## ordered Cs1.5Na1.5As (R-3m, No. 166), Si at the As position, 1/8 substitution
r2SCAN meta-GGA results
remark: doubtful: the cell's symmetry or starting geometry may have kept it from a lower structure
mean distance from the doped site to its 3 nearest neighbours: 2.952 Å

## scandium(III) sulfide (R-3, No. 148), Zr at the Sc position (site 1 of 3), 1/12 substitution
DFT (PBEsol) results
remark: doubtful
substitution energy: 1.00 eV

## Cr5Fe3 (010) surface (Cmmm, No. 65), 3.9-Å-thick slab
DFT-LDA results
remark: doubtful: it includes the strain energy of another functional's geometry
surface energy: 3.33 J/m²

## Sb6SeTe8 (C2/m, No. 12), free-standing 2D crystal, layer count 2
HISS results
ionization potential: 5.11 eV